| formula | space group | functional | result |
|---|---|---|---|
| La2Ti3O9 | #4 | r²SCAN | electron m* (∥ b) 0.84 mₑ |
| Sr5Sn2Bi2 | #64 | r²SCAN+rVV10 | 5s orbital population per Sn atom (occupied states) 1.7; centroid of the occupied Sn 5s PDOS (EF = 0) -6.81 eV; 5p orbital population per Sn atom (occupied states) 3.6; centroid of the occupied Sn 5p PDOS (EF = 0) -1.41 eV; 6s orbital population per Bi atom (occupied states) 1.8; centroid of the occupied Bi 6s PDOS (EF = 0) -9.85 eV |